α-Al2O3 [R-3c], complex of Y replacing Al and Ga replacing Al, charge +1, spin 1/2, about C1 symmetry, nucleus: Al with 6 O at 1.84 to 1.98 Å, 1.87 Å from the atom with the most spin by DFT-HSE06 (remark: the isotropic part lacks core polarization) -> smallest-magnitude principal component of A(²⁷Al) -18.5 MHz, aluminum-27 A-tensor principal value ranked second by magnitude -20.9 MHz, largest-magnitude principal component of A(²⁷Al) -21.5 MHz
wurtzite AlN [P63mc], Ca on Al's site next to S on N's site, charge +1, spin 1/2, about Cs symmetry, nucleus: Al with 4 N at 1.86 to 1.90 Å, 1.9 Å from the atom with the most spin, mean of 2 alike by DFT-HSE06 (remark: the isotropic part lacks core polarization) -> smallest-magnitude principal component of A(²⁷Al) -26.4 MHz, aluminum-27 A-tensor principal value ranked second by magnitude -28.4 MHz, largest-magnitude principal component of A(²⁷Al) -29.2 MHz